DFT results

According to r²SCAN+D4, a (11-20)-oriented wurtzite cadmium oxide surface (film 7.3 angstroms in thickness) has an ionization energy of 6.14 eV.
At the r²SCAN+rVV10 level, a neutral scandium monovacancy (site 1 of 3) in AlGa<sub>2</sub>Sc<sub>3</sub>N<sub>6</sub> (Cm) (36-atom simulation cell, with respect to the elemental phases) (remark: doubtful: it includes the strain energy of another functional's geometry) shows a formation energy of 9.62 eV.
According to PET-MAD-S 1.6 (machine-learned potential), Zr2CN (P4/mmm) has a volume of 12.6 Å³/atom.
According to vdW-DF-C09, tantalum-site molybdenum (site 2 of 2) in Ta<sub>2</sub>TiNiO<sub>8</sub> (Imm2) (1 out of 6) (remark: doubtful: it includes the strain energy of another functional's geometry) has a substitution energy of 3.26 eV.
At the PET-OMat-S (machine-learned potential) level, Ir<sub>3</sub>CoMn<sub>4</sub>Si<sub>4</sub> (Pm) shows a transverse speed of sound in a polycrystal of 2.772 km/s and an elastic Debye temperature of 386.6 K.
At the HSE06@PBE level, a (11-20)-oriented ordered Cd<sub>0.5</sub>Zn<sub>0.5</sub>Se surface (R3m) (film 6.2 angstroms in thickness) shows an ionization energy of 6.27 eV.
Experimentally, LiI (Fm-3m) has an electron affinity of 1.4 eV. At the HSE06@PBE level, a (110)-oriented rock-salt lithium iodide surface (film 10.6 angstroms in thickness) shows an electron affinity of 1.94 eV.
According to r²SCAN, Al<sub>10</sub>GaInAs<sub>12</sub> (Amm2) has a hole mass (harmonic mean over directions) of 0.267 m_e and an energy of mixing from GaAl5As6 and InAl5As6 in the Pmm2 structure of 0.779 meV/atom.
According to r²SCAN, Sn substituting for Ga in In3GaBr3 (Pm-3m) (1 in 4) has a substitution energy of -0.66 eV.
At the revPBE+D3(BJ) level, PbCa<sub>2</sub>BaO (P4/mmm) shows a calculated band gap of 0.00 eV.
At the PW91 level, the (11-20) surface of CsRbH2 (R-3m) (4.4 Å film) (remark: doubtful: it includes the strain energy of another functional's geometry) shows a surface energy of 0.17 J/m2.
According to PBE+D3(BJ), iodine-site sulfur (site 1 of 3) in SnPb<sub>2</sub>I<sub>6</sub> (P-3m1) (1 out of 24) has a lattice constant a of 4.472 Å, a lattice constant c of 20.97 Å, a mean distance from the doped site to its 3 nearest neighbours of 2.781 Å and a change in volume per atom of -2.240 %.
At the GGA-PBEsol level, a (001)-oriented NbNiO<sub>4</sub> surface (P2/c) (film 5.0 angstroms in thickness) shows an electron affinity of 6.15 eV.
According to GGA-PBEsol, a (001)-oriented scheelite-type lutetium orthovanadate surface (film 8.2 angstroms in thickness) has a mean distance to the nearest neighbour of 1.805 Å, a distance between the film's outermost nuclei of 7.257 Å and a shortest distance between two atoms of 1.696 Å.
At the SevenNet-l3i5 (machine-learned potential) level, a neutral F interstitial in Hf3GeO8 (P-43m) (24-atom cell, from the pure elements) shows a formation energy of 0.67 eV.
According to GGA-PBEsol, a neutral aluminum-on-phosphorus antisite defect (next to 1 Al and 3 Ga) in ordered Ga<sub>0.5</sub>Al<sub>0.5</sub>P (R3m) (28-atom supercell) (remark: doubtful: the moment doesn't fit the electron count, so bands are partly filled on this k-mesh) has a net spin moment of the cell of 1.773 μB and a largest spin moment on one atom of 0.128 μB.